Compound	Space group	Case	Functional	Remark	Result	observed
KBi2	I4_1/amd, #141	+3.6% biaxial strain in the (001) plane	LAK	doubtful: it relaxed to a cell whose proportions differ from the given one's by over 8%	density of states N(E) averaged over approximately E_F ± 0.4 eV 0.535 states/eV per atom	-
(10-10)-oriented layered hexagonal aluminum nitride surface	-	film 8.6 angstroms in thickness	r2SCAN	-	computed band-gap energy 2.4 eV	bulk AlN (phase not stated): band gap 6.2 eV (298 K, second group's measurement, ±0.1 eV, optical absorption)